Simulation summary

Ba3CaSn2 (Ibam) | HSE06 hybrid DFT | theoretical Eg 0.45 eV
PtH2Cl6 (C2/c) | HSE06 hybrid DFT | theoretical Eg 2.87 eV
Na2PuAgSb2 (Pmc2_1) | HSE06 hybrid DFT | theoretical Eg 0.00 eV
Bi4VTe7 (P-3m1) | r2SCAN+rVV10 | theoretical Eg 0.51 eV
C10H10O4 (P2_1/c) | HSE06 hybrid DFT | theoretical Eg 5.44 eV
UGeS (P4/nmm) | r2SCAN meta-GGA | theoretical Eg 0.00 eV
Sr3PtZn3 (C2/m) | r2SCAN meta-GGA | theoretical Eg 0.00 eV
RbIn2UBr6 (R3) | HSE06 hybrid DFT | theoretical Eg 2.91 eV
K2Tl3NpO6 (C2/m) | HSE06 hybrid DFT | theoretical Eg 2.17 eV
Sc5Ni2Al4 (Pbam) | r2SCAN meta-GGA | theoretical Eg 0.00 eV
RbAgMnCl6 (C2) | HSE06 hybrid DFT | theoretical Eg 1.64 eV
Cr2MnAl (P4mm) | r2SCAN meta-GGA | theoretical Eg 0.00 eV
Ba2Co3F10 (C2/m) | HSE06 hybrid DFT | theoretical Eg 4.99 eV
Zr2IrZn (Amm2) | r2SCAN meta-GGA | theoretical Eg 0.00 eV
Nb6AlSn (Amm2) | r2SCAN meta-GGA | theoretical Eg 0.00 eV
K6Br2Cl3F (C2/m) | HSE06 hybrid DFT | theoretical Eg 5.92 eV
SrHgRuO5 (P63/m) | HSE06 hybrid DFT | theoretical Eg 2.43 eV
TlPdInF6 (C2) | HSE06 hybrid DFT | theoretical Eg 3.48 eV
Zn2Si2SbAs3 (C2) | GW (G0W0 from r2SCAN) | theoretical Eg 1.50 eV
C18H16BrNO4 (P2_1) | r2SCAN+rVV10 | theoretical Eg 3.72 eV
C28H28N2O4 (P-1) | HSE06 hybrid DFT | theoretical Eg 3.38 eV
K4NaH5 (R-3m) | HSE06 hybrid DFT | theoretical Eg 4.46 eV
Mg2SnCl6 (P-31m) | HSE06 hybrid DFT | theoretical Eg 4.43 eV
ScMgPdIn (F-43m) | HSE06 hybrid DFT | theoretical Eg 0.00 eV